First-principles data

| formula | space group | case | theory | remark | result |
|---|---|---|---|---|---|
| gaseous SnFI2⁻ | - | singlet, anion of: fluorodiiodotin | ωB97X-D3(BJ) | - | Hirshfeld charge on Sn 0.15 e; Hirshfeld charge on F -0.38 e; Hirshfeld charge q(I) per atom -0.39 e |
| amorphous InGaZnO4 with 6.9 OH/nm² | - | reaction O-H* + Ru(tmm)(CO)3 → O-Ru(CO)3(tmm·H)* (Ru(tmm)(CO)3 = tricarbonyl(trimethylenemethane)ruthenium) at a full inhibitor layer of butanethiol (bound by BuSH + OH* → C4H9S* + H2O; 5.2 per nm²), less one molecule per cell,, 1.16 nm² periodic slab model | optB88-vdW//r2SCAN+rVV10 | not checked against measurements; one patch of a glass that a learned potential made; the slab has a lower form | ΔE_rxn (separated reactants → adsorbed products) 1.78 eV |
| AlN | P63mc | recoiling Al atom, wurtzite structure, bonded to 4 N, 192-atom cell at 0 K, kicked along [0.78 0.11 -0.89 -1], 52° from pointing at a bonded neighbour, on a line that passes 1.0 Å from the Al atom 4.2 Å ahead | r2SCAN molecular dynamics | not checked against measurements | stored defect energy after relaxation (42.8 eV PKA) 11.44 eV |
| cubic yttria | Ia-3, No. 206 | Pd at an interstitial site (Pd_i) | r2SCAN meta-GGA | - | nearest-neighbour Pd–O distance, charge state +4 2.06 Å; nearest-neighbour Pd–O distance, charge state +3 2.08 Å; nearest-neighbour Pd–O distance, charge state 0 1.99 Å; nearest-neighbour Pd–O distance, charge state -2 2.42 Å; nearest-neighbour Pd–O distance, charge state -3 2.46 Å |